Relaxed structures from a DFT study of N on O's site near the interface of amorphous HfO2 on amorphous InGaZn4O7

They can include metastable forms and reference structures, such as a clean host or a free molecule. Learned potentials proposed many of the starting structures, and made any amorphous part.

A periodic cell (Ga22Hf80In22NO313Zn88, net moment 1 μB), relaxed in HSE06:
526
Lattice="11 11 0 -11 11 0 0 0 26.5684" pbc="T T T"
O -6.598 8.619 0.098
O 4.425 8.618 0.094
O -0.04 18.118 0.544
O 2.959 6.498 0.64
O -0.048 7.117 0.554
O 2.96 17.482 0.628
In 1.467 2.526 0.841
In 1.455 13.541 0.842
O -4.221 8.97 0.894
O 6.815 8.961 0.865
O -1.292 9.498 0.895
O -1.268 20.494 0.879
Zn 0.115 10.823 1.021
Zn 0.167 21.795 1.042
Zn -3.668 7.1 1.095
Zn -3.637 18.089 1.086
O 1.886 10.021 1.229
O -4.836 5.54 1.308
O -4.845 16.562 1.317
Zn -8.141 8.383 1.372
Zn 2.859 8.403 1.353
O 5.18 10.973 1.45
Zn -5.103 12.798 1.413
Zn 5.892 12.794 1.424
O 1.305 4.49 1.453
O -9.132 9.975 1.486
In 8.003 10.515 1.54
O -5.841 10.984 1.496
O 1.298 15.498 1.465
In -3.022 10.513 1.563
Zn 4.408 17.015 1.94
O -0.135 1.593 2.013
Zn 4.411 6.067 1.958
O -0.148 12.593 2.022
Zn 3.31 11.074 2.103
Zn -0.847 7.91 2.182
Zn -7.679 11.079 2.159
Zn -0.816 18.918 2.182
O -3.196 12.433 2.286
O 7.816 12.432 2.268
Zn 5.565 9.156 2.403
Zn -5.46 9.177 2.465
O -8.381 12.88 2.471
O 2.607 12.878 2.462
O -5.612 14.233 2.583
O 5.382 14.23 2.591
O -2.119 4.117 2.693
Zn -4.098 4.368 2.703
O -2.122 15.121 2.686
Zn -4.102 15.379 2.701
Ga -1.703 2.358 2.758
O -2.585 7.231 2.783
O -6.754 7.828 2.817
Ga -1.714 13.362 2.766
O -2.558 18.227 2.772
O 4.208 7.887 2.853
Zn 1.468 5.189 3.2
Zn 1.474 16.187 3.217
O 7.074 9.934 3.535
O 3.453 5.466 3.604
O -3.955 9.958 3.565
O 3.453 16.455 3.62
Zn 0.982 1.86 3.718
O 0.096 6.5 3.667
Zn 0.972 12.854 3.722
In -7.271 14.23 3.726
In 3.719 14.222 3.731
O 0.111 17.504 3.673
O -0.749 9.166 3.922
O -0.726 20.164 3.927
O -7.016 10.572 4.005
N 3.932 10.622 3.971
In -1.975 5.691 4.13
In -1.965 16.693 4.126
O 1.727 3.552 4.425
Zn -2.808 8.647 4.398
Zn 8.219 8.64 4.387
Zn 5.775 11.136 4.401
Zn -5.224 11.228 4.395
O 1.717 14.54 4.434
O -1.042 1.876 4.494
O -1.059 12.881 4.5
Ga 3.686 18.123 4.51
O -3.93 4.87 4.629
Ga 3.627 7.095 4.566
O 2.163 8.345 4.605
O -3.927 15.881 4.623
O 2.205 19.342 4.619
Zn -0.886 10.94 4.729
Zn 10.133 10.938 4.722
Ga 0.374 7.938 4.788
Ga 0.411 18.942 4.789
O -6.004 13.086 5.039
O 4.972 13.072 5.042
O -9.72 11.315 5.099
O 1.232 11.309 5.118
Ga -8.262 10.042 5.179
Ga 2.684 10.028 5.214
Zn -4.656 14.374 5.502
Zn 6.33 14.359 5.495
O -2.735 7.186 5.667
O -5.947 7.409 5.685
O 5.041 7.415 5.683
O -2.738 18.188 5.665
Zn 1.029 4.684 5.919
O -0.975 4.955 5.864
Zn 1.011 15.662 5.934
O -0.987 15.948 5.864
Zn -1.449 3.056 6.093
Zn -4.492 6.142 6.09
O -2.104 10.439 6.136
O 8.9 10.443 6.124
Zn -1.457 14.053 6.101
Zn -4.494 17.154 6.077
O 2.341 6.076 6.316
O 6.008 10.85 6.392
O -4.99 10.866 6.38
O 2.283 17.038 6.396
O 0.055 7.933 6.588
O 0.048 18.933 6.58
Ga 1.183 1.346 6.659
Ga 1.165 12.338 6.678
O -3.25 13.432 6.749
O 7.751 13.428 6.739
Zn -5.652 8.998 6.769
Zn 5.338 8.986 6.78
Zn -6.34 12.31 6.772
Zn 4.657 12.303 6.773
O 0.447 2.985 6.923
O 3.262 9.479 6.917
O -7.669 9.564 6.885
O 0.433 13.975 6.942
O -5.647 15.535 6.9
O 5.344 15.52 6.902
Ga -3.327 11.523 6.958
Ga 7.677 11.52 6.954
In -1.555 6.565 7.327
In -1.556 17.564 7.323
Zn -0.84 9.565 7.378
O 2.839 12.11 7.414
O -8.156 12.159 7.427
Zn -0.835 20.568 7.366
Zn 3.689 5.299 7.501
Zn 3.68 16.278 7.507
Zn 1.973 7.645 7.577
Zn 1.912 18.574 7.626
O 0.135 0.274 7.727
O 0.125 11.267 7.751
O -3.382 5.534 7.995
O -3.373 16.535 8.004
O -4.672 8.347 8.37
O 6.33 8.347 8.373
In -4.427 14.673 8.431
In 6.568 14.666 8.43
Ga 2.644 10.446 8.498
Ga -8.337 10.453 8.474
O -5.759 13.033 8.503
O 5.234 13.023 8.504
Zn 0.638 3.89 8.72
O -0.336 5.571 8.737
Zn 0.637 14.891 8.735
O -0.325 16.582 8.737
O -1.63 8.387 8.759
O -3.311 11.266 8.764
O 7.693 11.265 8.76
O -1.617 19.394 8.755
O 1.474 20.065 8.847
O 2.602 4.148 8.916
O 3.496 6.893 8.873
O 1.457 9.065 8.879
O 2.601 15.13 8.936
O 3.494 17.884 8.89
Zn 3.319 13.344 9.227
Zn -7.683 13.354 9.213
Ga 0.255 0.917 9.455
Zn -6.379 8.354 9.485
Zn 4.626 8.354 9.496
Ga 0.248 11.918 9.475
In -4.267 6.464 9.621
O -6.807 10.252 9.608
O 4.186 10.25 9.613
Zn -5.266 11.548 9.624
Zn 5.735 11.54 9.625
In -4.264 17.466 9.624
O -0.301 2.587 9.817
In -3.316 9.348 9.813
In 7.697 9.347 9.81
O -8.95 11.758 9.843
O -0.311 13.589 9.828
O 2.048 11.771 9.852
O -5.647 15.904 10.041
O 5.357 15.895 10.043
In -0.091 8.931 10.297
In -0.068 19.941 10.289
O -0.886 10.87 10.406
O 10.122 10.871 10.393
Zn -2.75 12.36 10.444
Zn 8.254 12.356 10.438
O -3.636 14.13 10.408
O 7.366 14.124 10.402
In 3.307 5.51 10.463
Ga -0.735 5.919 10.468
In 3.312 16.5 10.473
Ga -0.731 16.928 10.469
O -2.579 6.118 10.886
O -4.941 7.99 10.87
O 6.067 7.995 10.874
O -2.575 17.123 10.888
O -6.925 13.092 11.042
O 0.494 7.128 11.091
O -4.103 10.99 11.101
O 6.903 10.986 11.097
O 4.083 13.084 11.054
O 0.511 18.133 11.076
Zn 5.574 14.348 11.374
Zn -5.432 14.354 11.369
O -2.083 8.869 11.495
In -7.67 10.982 11.539
In 3.331 10.983 11.55
O -2.071 19.869 11.491
Zn -2.582 4.267 11.639
Zn -2.58 15.272 11.641
O -0.583 4.555 11.715
O -0.581 15.562 11.717
Zn -0.236 2.628 11.776
Zn -0.239 13.634 11.786
O -9.402 9.809 11.94
O 1.598 9.819 11.95
O 2.303 4.611 12.086
O 3.704 6.935 12.055
O 2.301 15.605 12.091
O 3.709 17.915 12.079
Zn 2.045 7.966 12.168
Zn 9.421 10.619 12.245
Zn 2.052 18.958 12.17
Zn -1.588 10.62 12.252
O -1.925 12.604 12.302
O 9.078 12.601 12.295
Zn -8.252 13.676 12.401
Zn 2.75 13.674 12.409
Zn -2.701 7.386 12.554
Ga -5.838 7.952 12.586
Ga 5.16 7.955 12.586
O -6.29 9.74 12.592
O 4.715 9.746 12.596
Zn -2.702 18.392 12.555
Zn 6.373 10.79 12.949
O 1.023 1.838 12.973
Zn -4.634 10.791 12.951
O 1.021 12.842 12.98
Zn 0.542 5.464 13.076
Zn 0.549 16.457 13.081
O -5.858 15.019 13.172
O 5.144 15.017 13.175
O -4.459 7.033 13.43
O 6.539 7.032 13.429
O -7.274 11.944 13.457
O 3.72 11.946 13.466
O -2.824 4.103 13.562
Zn 3.474 5.104 13.637
O -2.822 15.105 13.565
Zn 3.479 16.112 13.636
Zn -9.953 10.864 13.696
Zn 1.045 10.867 13.7
O 1.393 7.129 13.781
O -4.46 12.624 13.791
O 6.54 12.623 13.786
O 1.392 18.125 13.782
O -1.446 6.661 13.886
O -0.8 9.976 13.884
Ga -2.733 13.278 13.872
Ga 8.268 13.276 13.866
O -1.448 17.663 13.887
O -0.797 20.976 13.881
Zn -4.512 5.089 13.986
Zn -4.513 16.089 13.983
Zn -0.256 8.126 14.342
O -3.832 9.598 14.29
O 7.171 9.595 14.287
Zn -0.254 19.125 14.34
O 2.951 3.201 14.402
O 2.954 14.204 14.41
O -0.074 4.271 14.638
Zn -6.928 10.267 14.613
Zn 4.073 10.268 14.617
O -0.073 15.271 14.642
O -6.485 8.207 14.728
O 4.514 8.207 14.724
Hf -6.195 13.24 14.683
Hf 4.806 13.242 14.684
O -8.816 9.729 14.9
O 2.184 9.731 14.903
Hf 1.13 2.693 14.983
Hf 1.133 13.695 14.989
O -1.697 12.533 15.19
O 9.303 12.532 15.186
Hf -1.721 5.262 15.356
O 3.099 5.761 15.447
Hf 2.575 7.719 15.426
Hf -2.258 10.332 15.382
Hf 8.743 10.331 15.38
Hf -1.722 16.263 15.355
Hf 2.577 18.718 15.428
Hf -4.491 7.851 15.532
Hf 6.51 7.851 15.53
O 3.102 16.761 15.451
O -3.73 5.9 15.618
O -10.026 11.861 15.596
O 0.974 11.862 15.601
O -3.731 16.899 15.617
O -6.231 11.696 16.021
O 4.771 11.697 16.023
O -5.899 14.775 16.039
O 5.102 14.775 16.042
O -2.527 8.351 16.114
O -2.526 19.35 16.111
O -2.806 3.767 16.238
O 0.645 7.949 16.164
O -2.805 14.767 16.239
O 0.646 18.947 16.162
O 7.535 11.467 16.548
O -0.75 10.001 16.624
O -3.465 11.47 16.55
O -0.75 20.999 16.622
O 1.825 3.315 16.804
O 1.826 14.312 16.812
Hf -9.692 10.28 16.867
Hf 1.307 10.28 16.869
O -5.609 6.576 17.018
O 5.388 6.575 17.014
O -5.126 9.109 17.009
O 5.873 9.108 17.007
Hf 3.381 4.63 17.126
O -1.178 6.033 17.134
Hf 3.384 15.626 17.127
O -1.179 17.03 17.136
O -8.098 8.768 17.196
O 2.9 8.769 17.195
Hf -2.269 13.072 17.232
Hf 8.728 13.072 17.228
Hf -4.404 4.718 17.38
Hf -4.404 15.718 17.376
Hf -0.904 8.043 17.468
Hf -0.902 19.04 17.466
Hf -5.151 11.076 17.668
Hf 5.848 11.074 17.669
O -0.753 3.512 18.055
O -9.06 11.703 18.076
O 1.943 11.698 18.082
O -0.751 14.508 18.06
Hf -6.52 7.93 18.189
Hf 4.476 7.929 18.184
O -0.848 1.035 18.292
O 2.98 6.226 18.316
O -0.847 12.033 18.299
O -3.755 13.868 18.335
O 7.24 13.861 18.331
O 2.983 17.222 18.317
Hf 0.905 2.306 18.509
Hf 0.907 13.3 18.518
O -6.116 15.262 18.495
O 4.884 15.259 18.5
O 0.324 9.4 18.648
O 0.325 20.397 18.644
O -3.316 5.809 18.745
O -3.319 16.814 18.747
O -2.25 8.668 18.92
O -2.251 19.666 18.912
O -6.263 9.88 18.968
O 4.732 9.879 18.966
O -3.501 11.293 19.008
O 7.497 11.29 19.005
O 2.322 3.799 19.201
Hf -1.445 5.095 19.187
O -5.91 12.485 19.208
O 5.083 12.482 19.21
O 2.324 14.794 19.207
Hf -1.448 16.089 19.188
O 0.31 6.865 19.337
O 0.318 17.866 19.338
Hf -1.638 10.605 19.576
Hf 9.362 10.603 19.565
O -5.357 7.427 19.832
O 5.634 7.419 19.827
Hf 1.854 5.677 20.077
Hf -6.815 14.223 20.084
Hf 4.184 14.217 20.088
Hf 1.857 16.674 20.075
Hf -3.332 7.684 20.295
Hf 7.664 7.671 20.278
Hf -3.794 12.982 20.32
Hf 7.208 12.98 20.316
O -2.346 3.628 20.371
Hf 1.065 8.761 20.369
O -2.348 14.627 20.38
Hf 1.07 19.758 20.366
O 0.631 1.995 20.512
O 0.638 12.986 20.521
O 2.757 7.566 20.62
O -8.6 10.299 20.569
O 2.398 10.295 20.594
Hf -6.644 10.966 20.556
Hf 4.354 10.962 20.56
O 2.765 18.564 20.616
O -0.05 4.672 20.723
O -0.05 15.667 20.719
O -2.016 12.12 20.846
O 8.986 12.117 20.839
O -2.006 6.398 20.924
O -2.003 17.396 20.914
O -0.12 21.332 21.047
O -0.12 10.333 21.06
O -5.106 14.41 21.102
O 5.896 14.406 21.102
O 3.568 4.986 21.181
O -7.671 12.659 21.174
O 3.335 12.653 21.196
O 3.568 15.98 21.186
O -2.642 9.512 21.289
O 8.356 9.506 21.279
O -4.84 11.512 21.426
O 6.163 11.507 21.419
Hf -0.986 2.731 21.564
Hf -0.979 13.727 21.565
Hf -6.302 7.385 21.666
Hf 4.696 7.379 21.663
Hf -9.42 11.707 21.83
O -6.278 9.44 21.89
O 4.727 9.433 21.886
Hf 1.583 11.703 21.861
O -0.039 7.985 22.068
O 6.723 7.964 22.139
O -0.041 18.978 22.062
O -4.28 7.979 22.155
O 1.407 5.942 22.311
O 1.406 16.937 22.304
Hf -0.771 16.884 22.446
Hf -0.765 5.889 22.452
O -5.253 5.884 22.637
O 5.735 5.88 22.643
O 7.855 13.533 22.648
Hf -4.392 10.033 22.706
Hf 6.619 10.022 22.689
O -3.158 13.525 22.661
Hf -1.103 20.854 22.843
O -0.153 1.156 22.936
Hf -1.099 9.863 22.862
O -0.165 12.158 22.939
O 1.743 3.261 22.967
O -9.381 9.722 23.005
O 1.609 9.736 23.049
O 1.742 14.25 22.961
Hf -4.458 15.065 22.961
Hf 6.544 15.069 22.957
Hf 2.962 4.684 23.132
Hf 2.955 15.677 23.132
O -0.693 3.942 23.185
O -0.694 14.941 23.187
O -2.716 5.49 23.425
O 3.567 7.282 23.353
O -2.722 16.485 23.409
O 3.568 18.285 23.351
Hf 1.543 7.718 23.461
O 8.296 10.883 23.537
Hf 1.537 18.704 23.458
O -2.711 10.882 23.557
O -6.377 14.482 23.623
O 4.625 14.488 23.622
O -2.154 8.268 23.789
O -8.638 11.992 23.772
O 2.33 11.995 23.818
O -2.16 19.269 23.783
Hf -3.878 7.075 24.09
Hf -3.878 18.069 24.083
O -5.267 11.594 24.227
O 5.746 11.601 24.219
Hf 0.547 2.47 24.481
O -0.027 6.725 24.481
O -4.932 8.89 24.487
O 6.076 8.885 24.467
Hf 0.546 13.465 24.484
O -0.035 17.72 24.475
Hf -3.243 12.509 24.638
Hf 7.765 12.505 24.623
O -0.217 20.668 24.739
O -0.23 9.684 24.773
Hf -6.941 12.886 24.845
Hf 4.057 12.893 24.846
O 2.46 16.689 24.841
Zn -1.855 4.138 24.878
O 2.478 5.669 24.858
O 7.184 14.574 24.945
Zn -1.857 15.139 24.88
Hf -9.16 10.435 24.99
O -3.818 14.582 24.955
O -1.452 2.109 25.087
Hf 1.842 10.431 25.07
O -1.461 13.108 25.092
O -5.395 6.12 25.244
O 5.611 6.119 25.246
O 2.151 8.396 25.281
O 2.152 19.415 25.272
Hf -7.082 7.163 25.445
Hf 3.922 7.159 25.449
O 2.4 2.897 25.593
Hf -1.146 8.094 25.645
O 2.409 13.921 25.597
Hf -1.144 19.094 25.638
O -0.002 4.112 25.728
O -7.332 11.025 25.739
O 3.694 11.031 25.724
O -0.005 15.106 25.734
O -2.805 6.994 25.906
O -2.79 17.971 25.892
O 0.82 0.884 26.041
Hf -5.434 10.189 26.038
Hf 5.589 10.195 26.014
O 0.799 11.925 26.045
Zn 5.914 15.398 26.244
O -3.711 11.388 26.302
O 7.32 11.373 26.276
Zn -5.093 15.405 26.253
Hf 1.096 5.652 26.384
O -5.886 13.607 26.363
O 5.119 13.601 26.364
Hf 1.095 16.647 26.385
